DFT results

At the rev-vdW-DF2 level, adsorbed NHN on Mo(321) shows a shortest bond from adsorbate N to surface Mo of 2.09 Å, a N-N bond length within the adsorbate of 1.47 Å and a N-H bond length within the adsorbate of 1.03 Å.

At the rev-vdW-DF2 level, NEt3 adsorbed on bare β-Mo2N(001) (molecular adsorption, coverage 0.69 nm⁻²) (remark: the surface is metastable, as it has a lower form) shows a shortest bond from adsorbate N to surface Mo of 2.43 Å.